* Cu on the Si site at the (114)[1-10] symmetric tilt grain boundary in C11b WSi2, Si-site substitution at the site of greatest compression, GB area per solute 0.82 nm²: r2SCAN (remark: not checked against measurements) segregation energy from a substitutional site in bulk WSi2 (negative if bound) -0.64 eV
* polar orthorhombic (Pca21) ZrO2 with Ga on 12.5% of the cation sites and F on 6.25% of the anion sites, stress-free, one quasi-random Zr28Ga4O60F4 cell, single domain, axis 1 the long one and 3 along the polarization as counted from fluorite: PBEsol (remark: not checked against measurements) elastic constant C44 70 GPa, elastic constant C55 43 GPa, elastic constant C66 84 GPa
* V_Ca at the Ca/Si-terminated R-3m CaSi2(10-11) surface, bulk-truncated surface, most stable termination: RPBE (remark: the same calculation in r2SCAN missed its lab check on pure metals' adatoms; uses lower magnetic states in which it wasn't relaxed; this ideal face wouldn't be stable in equilibrium) migration barrier (along [010]) 0.53 eV, activation energy of diffusion, formation plus migration (along [010], stoichiometric crystal at 300 °C) 0.85 eV
* gaseous Ir(OAc)3, name: tris(acetato)iridium: binary-encounter-Bethe (BEB) theory on Hartree-Fock orbitals with an ωB97M-V threshold (remark: not checked against measurements; Hartree-Fock's electronic state may differ from DFT's) electron-impact ionization rate coefficient (Maxwellian electrons, kT = 2 eV) 3.9e-16 m³/s, electron-impact ionization rate coefficient (Maxwellian electrons, kT = 3 eV) 3.2e-15 m³/s, electron-impact ionization rate coefficient (Maxwellian electrons, kT = 5 eV) 2.3e-14 m³/s, electron-impact ionization rate coefficient (Maxwellian electrons, kT = 10 eV) 1.4e-13 m³/s
* pristine Mo(110), O atom (bonded to H and C, and to 2 Mo of the surface) of intact adsorbed iPrOH, adsorption density 0.89 nm⁻²: RPBE ΔSCF on r²SCAN+rVV10 geometries (remark: not checked against measurements) core-level O 1s binding-energy shift (relative to O bonded to H and C in gaseous iPrOH, after adding the adsorbate-free surface's work function) -0.33 eV
* gaseous OsS2, name: osmium disulfide: binary-encounter-Bethe (BEB) theory on Hartree-Fock orbitals with an ωB97M-V threshold (remark: not checked against measurements; its ionization threshold is unsure; Hartree-Fock's electronic state may differ from DFT's) total electron-impact ionization cross section at 10 eV 0.247 Å², total electron-impact ionization cross section at 12 eV 1.10 Å², total electron-impact ionization cross section at 15 eV 2.88 Å², total electron-impact ionization cross section at 20 eV 5.87 Å², total electron-impact ionization cross section at 30 eV 9.42 Å², total electron-impact ionization cross section at 50 eV 11.9 Å²
* (110) surface of tungsten carrying 8.0 F per nm² on the terrace, etch step *WOF + *F → WOF2(g) (the W is an adatom, and takes F from the terrace), 1.13 nm² slab cell: rev-vdW-DF2//r²SCAN+rVV10 (remark: not checked against measurements) reaction energy (to the adsorbed product in its lowest form found) 0.08 eV
* AlH2(CH2CHCH2)(a) → AlH2(a) + CH2CHCH2(a), IrAl(110), Al/Ir termination: harmonic transition-state theory on r²SCAN+rVV10//rev-vdW-DF2 (remark: the same calculation in rev-vdW-DF2 missed its lab check on barriers; the barrier may be far too high, as the path may not begin at the reactant's lowest pose; an earlier saddle may be higher) log10 of the reaction probability per collision from the gas (300 °C) 0.0
* the aqueous cleavage of the Si-O bond of Si(NH2)(OH)2-OSiH3 (a cluster model of silicon oxynitride) by water, 3 further explicit waters, in pure water, associative path: ωB97M-V/C-PCM//B3LYP-D4 (remark: this method missed its lab check) Gibbs energy of the reactant complex relative to the separated reactants (25 °C) 9.6 kJ/mol, Gibbs energy of the first transition state relative to the separated reactants (Si-O forms and 2 H transfers, 25 °C) 61.1 kJ/mol, Gibbs energy of the intermediate relative to the separated reactants (adduct, 25 °C) -5.8 kJ/mol, Gibbs energy of the second transition state relative to the separated reactants (Si-O breaks, 25 °C) 64.8 kJ/mol, Gibbs energy of the product complex relative to the separated reactants (25 °C) 19.2 kJ/mol
* Pt(111)/a-HfO2/Pt(111), model's 4 Pt atoms bonded to nine Pt in the electrode in a stack: PBEsol on r²SCAN geometries (remark: atoms' shifts narrowly missed their lab check; one small model of the interface; the stack has a lower, rebuilt form) mean initial-state Pt 4f binding-energy shift (relative to the mean line inside the electrode) -0.32 eV, lowest initial-state Pt 4f binding-energy shift (relative to the mean line inside the electrode) -0.36 eV, highest initial-state Pt 4f binding-energy shift (relative to the mean line inside the electrode) -0.29 eV
* otherwise H-covered Si(110), cell's unreacted Si-H bonds (9, held in place) around the step GeH3* → GeH* + H2(g) (at two bonded surface atoms (Ge-GeH3 and Ge-H)), 1.3 nm² cell: PBEsol Born charges (remark: not checked against measurements; rough, from few k-points) summed infrared intensity of their stretches (before the step, field normal to the surface) 55 km/mol
* gas-phase dissociative ionization e⁻ + Fe(chd)(CO)2 → Fe(CO)2 + chd⁺ + 2 e⁻, chd: 1,3-cyclohexadiene: ωB97M-V//ωB97X-D3(BJ) (remark: not checked against measurements; a ground state's spin is unsure) thermochemical threshold energy at 0 K 9.66 eV